Computed values

r²SCAN run on InGaZnO4 (amorphous, quench rate = 3 K/ps), O atom (bonded to 1 In, 1 Ga and 2 Zn; 2.88 Å from the defect) at an O vacancy holding two H (charge +2; as one H on metal and a hydroxyl; the missing O was bonded to 2 In, 1 Ga and 1 Zn; nearest metals Ga at 1.9 Å, Zn at 2.1 Å, In at 2.3 Å, In at 2.5 Å and Zn at 3.3 Å) (remark: not checked against measurements; a learned potential made the glass; without the cell's charged background, about 0.2 eV higher per unit of positive charge; with the core hole its sign may differ) finished: initial-state O 1s core-level shift (CLS) from the mean O binding energy in the defect-free film = 0.02 eV, initial-state ΔBE(O 1s) vs. the same atom without the defect = 0.15 eV
r²SCAN run on amorphous In-Ga-Zn-O (In:Ga:Zn = 2:1:1), O atom (bonded to 1 In and 2 Ga; 2.59 Å from the defect) at interstitial H (charge -1; as H on metal; nearest metals Ga at 1.6 Å, In at 2.1 Å, Ga at 2.9 Å, Ga at 3.3 Å and Ga at 3.7 Å) (remark: not checked against measurements; a learned potential made the glass; usually not the lowest form at this charge; includes a lasting rearrangement of the glass; without the cell's charged background, about 0.2 eV higher per unit of positive charge; with the core hole its sign may differ) finished: initial-state O 1s core-level shift (CLS) from the mean O binding energy in the defect-free film = -0.16 eV, initial-state ΔBE(O 1s) vs. the same atom without the defect = -0.06 eV
r²SCAN run on amorphous In-Ga-Zn oxide (In:Ga:Zn = 5:1:3), O atom (bonded to 1 In and 2 Ga; 2.95 Å from the defect) at an O vacancy holding one H (charge -1; as H on metal; the missing O was bonded to 2 In, 1 Ga and 1 Zn; nearest metals Ga at 2.0 Å, In at 2.2 Å, In at 2.2 Å, Zn at 2.3 Å and In at 3.4 Å) (remark: not checked against measurements; a learned potential made the glass; it may ionize in a larger cell; metals trap two of the electrons, and in HSE06 such forms are almost never as stable as charge +1; without the cell's charged background, about 0.2 eV higher per unit of positive charge; with the core hole its sign may differ) finished: initial-state O 1s core-level shift (CLS) from the mean O binding energy in the defect-free film = 0.50 eV, initial-state ΔBE(O 1s) vs. the same atom without the defect = -0.03 eV
r²SCAN run on amorphous In-Ga-Zn-O (In:Ga:Zn = 4:1:1), O atom (bonded to 1 In, 1 Ga and 1 Zn; 2.84 Å from the defect) at an O vacancy (charge +2; the missing O was bonded to 1 In, 1 Ga and 2 Zn; nearest metals In at 2.3 Å, Zn at 2.4 Å, Zn at 2.5 Å, Ga at 3.1 Å and Zn at 3.2 Å) (remark: not checked against measurements; a learned potential made the glass; includes a lasting rearrangement of the glass; without the cell's charged background, about 0.2 eV higher per unit of positive charge; with the core hole its sign may differ) finished: initial-state O 1s core-level shift (CLS) from the mean O binding energy in the defect-free film = -0.18 eV, initial-state ΔBE(O 1s) vs. the same atom without the defect = -0.33 eV
r²SCAN run on amorphous In-Ga-Zn-O (In:Ga:Zn = 3:1:1), O atom (bonded to 1 In, 1 Ga and 1 Zn; 3.16 Å from the defect) at an O vacancy holding two H (charge +2; as one H on metal and a hydroxyl; the missing O was bonded to 1 In and 3 Zn; nearest metals In at 2.0 Å, Zn at 2.1 Å, Zn at 2.3 Å, Zn at 2.8 Å and Zn at 3.1 Å) (remark: not checked against measurements; a learned potential made the glass; without the cell's charged background, about 0.2 eV higher per unit of positive charge; with the core hole its sign may differ) finished: initial-state O 1s core-level shift (CLS) from the mean O binding energy in the defect-free film = -0.46 eV, initial-state ΔBE(O 1s) vs. the same atom without the defect = 0.10 eV
r²SCAN run on amorphous indium-gallium oxide (1:1 In:Ga), O atom (bonded to 2 In and 2 Ga; 3.55 Å from the defect) at interstitial H (charge +1; as a hydroxyl; nearest metals In at 2.6 Å, In at 2.7 Å, Ga at 2.8 Å, In at 2.8 Å and Ga at 2.9 Å) (remark: not checked against measurements; a learned potential made the glass; without the cell's charged background, about 0.2 eV higher per unit of positive charge; with the core hole its sign may differ) finished: initial-state O 1s core-level shift (CLS) from the mean O binding energy in the defect-free film = 1.05 eV, initial-state ΔBE(O 1s) vs. the same atom without the defect = 0.06 eV
r²SCAN run on am-Ga2O3, O atom (bonded to 3 Ga; 2.69 Å from the defect) at an O vacancy (charge 0; the missing O was bonded to 3 Ga; nearest metals Ga at 1.6 Å, Ga at 1.6 Å, Ga at 1.9 Å, Ga at 3.4 Å and Ga at 3.5 Å) (remark: not checked against measurements; a learned potential made the glass; with the core hole its sign may differ) finished: initial-state O 1s core-level shift (CLS) from the mean O binding energy in the defect-free film = 0.62 eV, initial-state ΔBE(O 1s) vs. the same atom without the defect = 0.18 eV
r²SCAN run on amorphous indium-zinc oxide (1:1 In:Zn), O atom (bonded to 4 In; 3.59 Å from the defect) at an O vacancy (charge +2; the missing O was bonded to 3 In; nearest metals In at 1.9 Å, In at 2.1 Å, In at 2.6 Å, Zn at 2.9 Å and Zn at 3.3 Å) (remark: not checked against measurements; a learned potential made the glass; without the cell's charged background, about 0.2 eV higher per unit of positive charge; with the core hole its sign may differ) finished: initial-state O 1s core-level shift (CLS) from the mean O binding energy in the defect-free film = 0.57 eV, initial-state ΔBE(O 1s) vs. the same atom without the defect = -0.07 eV
r²SCAN run on amorphous indium-gallium oxide (1:5 In:Ga), O atom (of a hydroxyl; neighbours Ga at 1.86 Å (which has 4 O), Ga at 1.96 Å (5 O); H at 0.982 Å; 0.98 Å from the defect) at interstitial H (charge +1; as a hydroxyl; nearest metals Ga at 2.3 Å, Ga at 2.4 Å, Ga at 2.5 Å, Ga at 2.8 Å and Ga at 3.4 Å) (remark: not checked against measurements; a learned potential made the glass; includes a lasting rearrangement of the glass; without the cell's charged background, about 0.2 eV higher per unit of positive charge; with the core hole its sign may differ) finished: initial-state O 1s core-level shift (CLS) from the mean O binding energy in the defect-free film = 0.64 eV, initial-state ΔBE(O 1s) vs. the same atom without the defect = 0.43 eV
r²SCAN run on amorphous In2O3, O atom (of a hydroxyl; neighbours In at 2.14 Å (which has 5 O), In at 2.25 Å (6 O); H at 0.989 Å; 0.99 Å from the defect) at interstitial H (charge +1; as a hydroxyl; nearest metals In at 2.7 Å, In at 2.7 Å, In at 2.8 Å, In at 3.1 Å and In at 3.3 Å) (remark: not checked against measurements; a learned potential made the glass; includes a lasting rearrangement of the glass; without the cell's charged background, about 0.2 eV higher per unit of positive charge; with the core hole its sign may differ) finished: initial-state O 1s core-level shift (CLS) from the mean O binding energy in the defect-free film = 0.55 eV, initial-state ΔBE(O 1s) vs. the same atom without the defect = 0.71 eV
r²SCAN run on amorphous In-Ga-Zn-O (In:Ga:Zn = 3:1:2), O atom (of a hydroxyl; neighbours Zn at 2.00 Å (which has 4 O), In at 2.10 Å (5 O), Zn at 2.47 Å (4 O); H at 0.978 Å; 0.98 Å from the defect) at interstitial H (charge -1; as a hydroxyl; nearest metals In at 2.4 Å, In at 2.5 Å, Ga at 2.6 Å, Zn at 2.7 Å and Zn at 2.8 Å) (remark: not checked against measurements; a learned potential made the glass; metals trap two of the electrons, and in HSE06 such forms are almost never as stable as charge +1; without the cell's charged background, about 0.2 eV higher per unit of positive charge; with the core hole its sign may differ) finished: initial-state O 1s core-level shift (CLS) from the mean O binding energy in the defect-free film = 0.34 eV, initial-state ΔBE(O 1s) vs. the same atom without the defect = 0.52 eV
r²SCAN run on amorphous indium-zinc oxide (1:3 In:Zn), O atom (bonded to 4 Zn; 3.44 Å from the defect) at interstitial H (charge +1; as a hydroxyl; nearest metals Zn at 2.2 Å, Zn at 2.3 Å, In at 2.7 Å, In at 2.8 Å and Zn at 2.9 Å) (remark: not checked against measurements; a learned potential made the glass; without the cell's charged background, about 0.2 eV higher per unit of positive charge; with the core hole its sign may differ) finished: initial-state O 1s core-level shift (CLS) from the mean O binding energy in the defect-free film = 0.24 eV, initial-state ΔBE(O 1s) vs. the same atom without the defect = 0.13 eV